Simulation summary

- otherwise bare (001) surface of tetragonal β-Mo2N-type W2N with adsorbed H2O, coverage 0.68 per nm², intact: r2SCAN+rVV10 (remark: the surface is metastable, as it has a lower form) Bader net charge on the adsorbed molecule or its fragments 0.00 e, work function shift upon adsorption -0.29 eV
- CH2C adsorbed on Si-terminated ZrSi2(021) (axes c < a < b): rev-vdW-DF2 net adsorbate charge (Bader partitioning of the electron density) -1.34 e, work function change upon adsorption at one adsorbate per 0.92 nm² -0.24 eV, highest adsorbate normal-mode frequency (harmonic approximation) 3030 1/cm
- Ti(C6H6) on N/Ti-terminated TiN(100): rev-vdW-DF2 net adsorbate charge (Bader partitioning of the electron density) 0.38 e, work function change upon adsorption at one adsorbate per 1.07 nm² 0.12 eV, highest adsorbate normal-mode frequency (harmonic approximation) 3123 1/cm
- clean C54-TiSi2(001) with adsorbed H2O2, coverage 0.64 per nm², intact: r2SCAN+rVV10 (remark: the thin slab distorts; the surface is metastable, as it has a lower form; at best metastable, as a reacted form is lower in r2SCAN+rVV10) Bader net charge on the adsorbed molecule or its fragments -0.13 e, work function shift upon adsorption 0.08 eV